| compound | space group | functional | remark | optical constant k at λ = 193 nm |
|---|---|---|---|---|
| cubic CaTiO3 | Pm-3m | HSE06 | doubtful: two programs disagree under PBEsol | 1.564 |